* the reaction Co(CO)2(NO)* → Co(CO)2* + NO* on Al/Co-terminated CoAl(110): rev-vdW-DF2 Co-N distance in the transition state (breaking bond) 2.47 Å, magnitude of the transition state's imaginary frequency (rigid slab) 177 cm-1, net Bader charge on the adsorbate in the transition state -1.48 e, zero-point correction to the forward barrier -0.04 eV
* the reaction Co(iPr-amd)2* → Co(iPr-amd)* + iPr-amd* on Si-terminated CoSi2(111), iPr-amd: N,N'-diisopropylacetamidinate: rev-vdW-DF2 (remark: the barrier may be far too high, as the path may not begin at the reactant's lowest pose; DFT didn't follow the whole path) Co-N distance in the transition state (breaking bond) 1.91 Å, magnitude of the transition state's imaginary frequency (rigid slab) 35 cm-1, net Bader charge on the adsorbate in the transition state 0.14 e, zero-point correction to the forward barrier -0.02 eV